Computed values

Compound, Case, Method, Remark, C_Q (e²qQ/h) of ¹¹⁵In [MHz]
amorphous In-Ga-O with In:Ga = 1:1, "In atom (bonded to 5 O at 2.06 to 2.29 Å), defect-free, quenched sample 4", HSE06 on r2SCAN geometries, "such values missed their lab check, which had only other elements; a learned potential made the glass", -256